According to DFT-PBE, hexagonal TiMoN2 (P-6m2) has an atomic volume of 9.9 Å3/atom.